DFT results

| Compound | Symmetry | System | Theory | Calculated bandgap [eV] |
|---|---|---|---|---|
| ordered Hf$_{0.75}$Zr$_{0.25}$O$_{2}$ | P1 | +4.5% [010]/[001] shear strain | mBJ | 5.21 |